## Zn3Al2Te6 (R3)
r2SCAN+rVV10 results
volume: 29.8 Å³/atom

## bilayer manganite Sr2NdMn2O7
DFT-r2SCAN results
volume: 12.3 Å³/atom

## MoNi5Cu2 (#139)
DFT-r2SCAN results
volume: 11.3 Å³/atom

## Rb2TiTeO6 (R3)
DFT-r2SCAN results
volume: 15.9 Å³/atom

## NdRe2Ge2 (#74)
DFT-r2SCAN results
volume: 19.0 Å³/atom

## Rh4ZnSi2 (#139)
DFT-r2SCAN results
volume: 13.0 Å³/atom

## Y2Sn3Sb (I41/amd)
r2SCAN+rVV10 results
volume: 26.3 Å³/atom

## AuSbSe (#29)
r2SCAN+D4 results
volume: 26.4 Å³/atom